[ωB97M-V//ωB97X-D3(BJ)] gaseous Mo(O)MeCl, name: chloro(methyl)oxomolybdenum: Mo 4d share of the extra electron's orbital in the relaxed anion = 70 %, Mo 5s share of the extra electron's orbital in the relaxed anion = 23 %, root-mean-square radius of the extra electron's orbital in the relaxed anion = 1.6 Å
[r2SCAN+rVV10] free-standing (110) slab of tetragonal (P42/nmc) HfO2 with 6 cation layers, indexed to lattice parameters 3.6, 3.6 and 5.2 Å, clean slab with relaxed in-plane lattice vectors, no symmetry breaking allowed, areas of the bulk-truncated slab (remark: the same calculation in HSE06 missed its lab check; keeps its phase only while its symmetry is held; the k-mesh can miss a band edge): ionisation energy (from the bulk band edge, mean of both faces) = 8.40 eV
[optB88-vdW//r2SCAN+rVV10] bare (111) face of copper, reaction [CH3S]* + Ru(tmm)(CO)3 → [CH3S]Ru(tmm)(CO)2* + CO (Ru(tmm)(CO)3 = tricarbonyl(trimethylenemethane)ruthenium) at a full inhibitor layer of methanethiol (bound by MeSH → CH3S* + ½ H2; 6.1 per nm²), less one molecule per cell,, 1.48 nm² surface unit cell (remark: not checked against measurements): reaction energy (from the separated reactants to the adsorbed products) = 0.00 eV
[scalar-relativistic Hartree-Fock] single gas-phase pair of neutral He and Si atoms, pair energy minus the sum of the isolated-atom energies, lowest state found (remark: not checked against measurements): interaction energy (2 Å apart) = 0.350 eV, interaction energy (2.2 Å apart) = 0.199 eV, interaction energy (2.4 Å apart) = 0.110 eV, interaction energy (2.6 Å apart) = 0.058 eV
[ωB97X-D3(BJ)] gaseous RhCp(C2Me2)⁺, doublet, cation of: (2-butyne)(cyclopentadienyl)rhodium: Hirshfeld charge on the Rh atom = 0.43 e, Hirshfeld charge on the cyclopentadienyl ligand = 0.33 e, Hirshfeld charge on the 2-butyne ligand = 0.24 e, Hirshfeld spin population on the Rh atom = 0.64, Hirshfeld spin population on the cyclopentadienyl ligand = 0.23, Hirshfeld spin population on the 2-butyne ligand = 0.13
[r2SCAN+rVV10] shorted capacitor of wurtzite Al0.67Sc0.33N (0001) on Ti-ended TiN(111) and under Al(111), 8 cation planes thick, ordered alloy with zigzag chains of the rarer cation, rock-salt TiN and fcc Al strained to fit the film, abrupt single-domain model, polarized toward the top interface (remark: the same calculation in HSE06 missed its lab check; the bottom electrode is strained by up to 5.6%): electron barrier (interface that the polarization points away from) = 0.62 eV, electron barrier (interface that the polarization points toward) = 1.10 eV, hole barrier (interface that the polarization points away from) = 2.69 eV, hole barrier (interface that the polarization points toward) = 2.21 eV
[r²SCAN] melt-quenched amorphous InGaZnO4 (quench rate 3 K/ps), O atom (neighbours Ga at 1.86 Å (which has 4 O), Zn at 2.02 Å (4 O), Zn at 2.08 Å (4 O), Zn at 2.17 Å (4 O); 2.56 Å from the defect) at an O vacancy (charge +2; the missing O was bonded to 1 In and 2 Ga; nearest metals Ga at 2.4 Å, Zn at 2.7 Å, Ga at 2.7 Å, In at 2.8 Å and Zn at 2.8 Å) (remark: not checked against measurements; a learned potential made the glass; without the cell's charged background, about 0.2 eV higher per unit of positive charge; with the core hole its sign may differ): initial-state O 1s binding-energy shift (relative to its element's mean in the defect-free film) = 0.63 eV, initial-state O 1s binding-energy shift (relative to the same atom without the defect) = 0.37 eV
[DD-PBE0 on HSE06 geometries] 4H-SiC (P63mc), vacancy of C, 4H polytype, charge +1, spin 1/2, on the quasi-cubic site of C, about Cs symmetry: net spin on all the C atoms = 0.28 electrons, net spin on all the Si atoms = 0.72 electrons